{"formula": "gas-phase dissociative ionization e⁻ + Co(CO)2(NO)(py) → Co(CO)(NO)(py) + CO⁺ + 2 e⁻", "case": "py: pyridine", "xc": "r2SCAN-D4//ωB97X-D3(BJ)", "remark": "not checked against measurements", "0 K thermochemical threshold energy [eV]": 15.50}
{"formula": "monoclinic O2Zr", "sg": "#14", "case": "manganese atom occupying a zirconium lattice site, charge +2, spin 1/2, about C1 symmetry, nucleus: O with 3 Zr at 2.16 to 2.23 Å, 2.96 Å from the atom with the most spin", "xc": "HSE", "remark": "the ground state is unsure; may be spin-contaminated", "a_iso(¹⁷O) [MHz]": 49.0, "anisotropic ¹⁷O hyperfine coupling constant b (A∥ = a + 2b) [MHz]": 120, "quadrupolar coupling constant χ of oxygen-17 [MHz]": -13.1, "electric field gradient asymmetry parameter": 0.03, "Voronoi spin population of the atom [electrons]": -0.792, "spin-up minus spin-down s occupation in the atom's PAW sphere [electrons]": -0.012}
{"formula": "amorphous Ga-Zn oxide (Ga:Zn = 2:1)", "case": "O atom (bonded to 2 Ga and 1 Zn; 2.05 Å from the defect) at an O vacancy (charge +2; the missing O was bonded to 2 Ga and 1 Zn; nearest metals Ga at 1.8 Å, Zn at 2.3 Å, Ga at 2.4 Å, Ga at 3.1 Å and Ga at 3.1 Å)", "xc": "LAK on r2SCAN geometries", "remark": "such values missed their lab check; a learned potential made the glass", "NQCC C_Q for ¹⁷O [MHz]": 5.01}
{"formula": "vacuum-separated ZrO2 (101) slab containing 6 cation planes and constructed from the tetragonal structure (space group P42/nmc)", "case": "(hkl) relative to a 3.6 Å × 3.6 Å × 5.2 Å cell, 1 × 2 in-plane supercell, adsorbate-free, 2 La on Zr sites with 1 V_O per 91 Å² cell, dopants in the slab's central layers", "xc": "LDA on r2SCAN+rVV10 geometries", "remark": "not checked against measurements; the doped film is only metastable", "reaction energy for La doping that consumes hexagonal La2O3 and yields monoclinic ZrO2 [eV per La]": 0.211, "magnitude of the change in the vacuum-level step ΔE_vac due to doping [eV]": 0.10}
{"formula": "elementary step CF3C(O)2CHC(CF3)O* + * → CF3C(O)2CC(CF3)O* + H* on Ir(100)", "xc": "harmonic transition-state theory on r2SCAN+rVV10//rev-vdW-DF2", "remark": "the same calculation in rev-vdW-DF2 missed its lab check on barriers", "base-10 logarithm of the forward reaction rate constant in s⁻¹ at 200 °C": 8.1, "base-10 logarithm of the forward reaction rate constant in s⁻¹ at 300 °C": 9.0, "base-10 logarithm of the forward reaction rate constant in s⁻¹ at 400 °C": 9.6, "log10 of the reverse rate coefficient in s⁻¹ per surface site at 300 °C, for unit coverages of the reacting species": 4.7}
{"formula": "AlCTi2", "sg": "#194", "case": "MAX phase, shear on the (0001) plane in the [1-100] direction, all other stress components relaxed", "xc": "r²SCAN", "ΔV/V0 at shear strain γ = 1.4% [%]": 0.0, "ΔV/V0 at shear strain γ = 3.5% [%]": 0.1, "ΔV/V0 at shear strain γ = 7% [%]": 0.4, "ΔV/V0 at shear strain γ = 8.8% [%]": 0.6, "ΔV/V0 at shear strain γ = 10.5% [%]": 0.8, "ΔV/V0 at shear strain γ = 11.5% [%]": 1.0}
{"formula": "the aqueous oxidation of the Zn-S bond of Zn(OH)(H2O)2-SH (a cluster model of ZnS) by H2O2", "case": "3 further explicit waters, etchant at 1 mol/L, multistep oxidation", "xc": "PBE0-D3(BJ)/SMD//B3LYP-D4", "remark": "this method missed its lab check; the metal has fewer neighbors than in many solids, so may react far more easily than its film; the metal may hold too few waters; ωB97M-V's barriers on metals are below measured ones", "largest free energy barrier at 25 °C measured from the reactants or any preceding minimum [kJ/mol]": 113.2, "base-10 logarithm of the per-bond Eyring rate in s⁻¹ at 25 °C and an etchant concentration of 1 mol L⁻¹": -7.0}
{"formula": "clean (111) surface of nickel", "case": "Cl atom (bonded to 3 Ni of the surface) of reacted MoO2Cl2 (split into ClMoO2 (on Ni) and Cl (on Ni)), surface coverage 1.20 nm⁻²", "xc": "r2SCAN ΔSCF on r2SCAN+rVV10 geometries", "remark": "its lab check passed, but had no case like this; other products may be lower", "BE(Cl 2p3/2) relative to the Fermi edge with single-line experimental calibration [eV]": 198.61}
{"formula": "bare (101) surface of anatase TiO2", "case": "ordered monolayer of the phosphonic acid C6H6F9O3P (R-PO(OH)2 → RPO3H* + H*, R = 1H,1H,2H,2H-perfluorohexyl, H* on a surface anion), grafting density 2.07 molecules/nm², 2 per simulation cell", "xc": "r2SCAN+rVV10 on rev-vdW-DF2 geometries", "remark": "not checked against measurements", "reaction energy per molecule relative to the uncoated surface and gas-phase molecules (negative = favorable) [eV]": -2.91}
{"formula": "the gas-phase dissociation Fe(chd)(CO)3⁻ (rearranged) → Fe(chd)(CO)2⁻ + CO", "case": "chd: 1,3-cyclohexadiene", "xc": "ωB97M-V//ωB97X-D3(BJ)", "remark": "not checked against measurements; the double hybrid and the other functionals disagree", "fragmentation energy at 0 K [eV]": 0.85}
{"formula": "pristine In0.5Ga0.5As(110)", "case": "etch step *InF + HF(g) → *InF-F + H (on 1 As) (HF splitting its H-F bond; once the site has reacted with 1 HF), A_cell = 1.46 nm²", "xc": "RPBE//r2SCAN+rVV10", "remark": "not checked against measurements; a higher saddle may lie on the way; other bonds change too; the alloy is an ordered stand-in; the product isn't quite the equation's; the saddle covers only a later part of the step; the saddle covers only part of the step", "reverse activation energy [eV]": 0.45}
{"formula": "gas-phase silylation Ir(EtCp)(CO)2 + SiH4 → Ir(SiH3)(CO)2 + EtCpH", "case": "EtCpH: 1-ethylcyclopentadiene", "xc": "PW6B95-D3(BJ)//ωB97X-D3(BJ)", "remark": "not checked against measurements", "enthalpy change of the reaction at 298 K [kJ/mol]": 144.8}
{"formula": "Sn-doped tetragonal ZrO2 (P42/nmc) with 6.25% of the cation sites substituted", "case": "lattice-matched to the polar phase's (111) plane under +2% biaxial strain, own minimum-energy orientation, cation disorder from a single Zr30Sn2O64 SQS", "xc": "LDA", "remark": "not checked against measurements; the tetragonal cell is distorted, and is tetragonal only on average", "⟨ε∞⟩": 5.47}
{"formula": "Si0.5Ge0.5(100)-2×1 with 1 ML of H (one on every dimer atom)", "case": "Si atom (in Cl5Si2; bonded to 2 Cl and Si, and to Si of the surface) of the adsorbed product of the step Si-H* + Si2Cl6 → Si-Si(SiCl3)Cl2* + HCl (SiCl3 = trichlorosilyl), surface coverage 0.82 nm⁻²", "xc": "HSE06 ΔSCF on r2SCAN+rVV10 geometries", "remark": "its lab check passed, but had no case like this; one random arrangement of the alloy; the product may have lower forms", "Si 2p3/2 BE (vs. E_vac of the adsorbate-free surface, one-point calibration to experiment) [eV]": 106.35, "Si 2p3/2 binding energy shift relative to the substrate peak [eV]": 2.35}
{"formula": "Cl/Rh(111) with 12.1 Cl atoms nm⁻² adsorbed on the originally clean surface", "case": "reaction Cl(g) → Cl(surface), 0.75 nm² slab cell", "xc": "r2SCAN+rVV10", "remark": "this method missed its lab check; a rebuilt layer, which a real surface needn't reach; r2SCAN+rVV10's magnetism here may be an artefact", "average reaction energy from zero to this coverage [eV]": -2.91}
{"formula": "a single Re adatom on Cu(111)", "xc": "r2SCAN+rVV10", "nearest Cu neighbor distance at the minimum-energy binding site [Å]": 2.47, "adatom height at the lowest-energy site, relative to the outermost atom of the clean surface [Å]": 1.94, "Bader charge at the most stable site [e]": 0.16, "adatom spin moment magnitude (Hirshfeld) at the preferred adsorption site [μ_B]": 4.05, "E_hcp − E_fcc [eV]": 0.009}
{"formula": "thermal ALD of NiSi on Ni/Si-terminated NiSi(111) from Ni(dmap)2, then SiH2I2", "case": "doses: 10 Pa for 2 s then 100 Pa for 10 s, with 5 s purges, dmap: 1-dimethylamino-2-propoxide", "xc": "a mean-field microkinetic model on r2SCAN+rVV10//rev-vdW-DF2 (worse than guessing on published processes)", "remark": "this model missed its lab check; the precursor already loosens a ligand as it lands; the model has no sink for the precursor's carbon, so any that stays limits growth; some by-products' volatility is assumed; saturation is unsure, as dense layers rebuild the surface; no growth of NiSi, with solid SiO2 favoured; that may be false, as this functional puts deposition too far uphill", "net number of Ni atoms deposited per unit area per cycle at 100 °C [atoms/nm²]": 0.00, "net number of Si atoms deposited per unit area per cycle at 100 °C [atoms/nm²]": 0.00}
{"formula": "rutile O2Sn", "case": "fluorine atom occupying an oxygen lattice site neighboring a gallium atom occupying a tin lattice site, charge +1, spin 1/2, about Cs symmetry, nucleus: Sn with 6 O at 2.02 to 2.21 Å, 2.21 Å from the atom with the most spin", "xc": "DD-PBE0 on HSE06 geometries", "Voronoi spin population of the atom [electrons]": -0.006}
{"formula": "MgZnO2 (Pmc21) with 12.5% of the Zn sites occupied by Al (2.6×10²¹ cm⁻³)", "case": "chemically ordered alloy, periodic neutral impurities, r2SCAN lattice of the undoped host, spin-orbit coupling neglected", "xc": "TASK on r2SCAN geometries", "remark": "not checked against measurements", "no. of mobile electrons per dopant atom": 1}
{"formula": "Se2W", "case": "tungsten recoil atom, 2H, PKA with 6 Se neighbours, 150 atoms, T = 0 K, r2SCAN+rVV10 lattice, direction [-0.32 1 -0.68 -0.47], 16° from the closest bond vector, passing 0.7 Å from the Se atom 2.4 Å ahead, one run with E_PKA = 29.7 eV", "xc": "r2SCAN molecular dynamics", "primary knock-on atom (PKA) kinetic energy Ek at a simulation time of 1062.24 fs [eV]": 0.21, "primary knock-on atom (PKA) kinetic energy Ek at a simulation time of 1587.24 fs [eV]": 0.06}
{"formula": "EtOH adsorbed on β-Si3N4(0001) with 6.0 Si-H and 6.0 NH per nm²", "case": "coverage 0.67 × 10¹⁴ cm⁻², molecular state", "xc": "r2SCAN+rVV10", "remark": "not checked against measurements", "E_slab+ads − E_slab − E_ads,free [eV]": -0.54}
{"formula": "thermal ALD of MoSi2 on Mo/Si-terminated tetragonal MoSi2(110) from MoCl5, then SiH2I2", "case": "doses: 10 Pa for 2 s then 100 Pa for 10 s, with 5 s purges", "xc": "a mean-field microkinetic model on optB88-vdW//rev-vdW-DF2 (worse than guessing on published processes)", "remark": "this model missed its lab check; some by-products' volatility is assumed; a dose's limit may be the assumed depth at some temperatures", "lower limit of the ALD temperature window (scanned from 50 to 400 °C) [°C]": 325, "maximum deposition temperature within the ALD window, scanned from 50 to 400 °C [°C]": 400}
{"formula": "BeSe", "sg": "#216", "case": "stretched along [111], otherwise unconstrained", "xc": "r²SCAN", "transverse strain along [1-10] at 1% tensile strain [%]": -0.2, "transverse strain along [1-10] at 2.5% tensile strain [%]": -0.4, "transverse strain along [1-10] at 5% tensile strain [%]": -0.7, "transverse strain along [1-10] at 7.5% tensile strain [%]": -1.0, "transverse strain along [1-10] at 10% tensile strain [%]": -1.2, "transverse strain along [1-10] at 12.5% tensile strain [%]": -1.3}
{"formula": "SiHI2 adsorbed on Si-terminated TaSi2(10-12) precovered with 9.2 Cl per nm²", "case": "1.53 nm² cell", "xc": "rev-vdW-DF2", "remark": "this method missed its lab check on clean surfaces; the surface itself rearranges; the layer rearranges into a higher form than its reference, and a lower one may exist; an adsorbed state may be short-lived; the layer has a lower arrangement that the search missed; may include a further rebuilding of the surface; the layer is metastable", "adsorption energy difference from the bare surface (positive if weaker) [eV]": 1.71}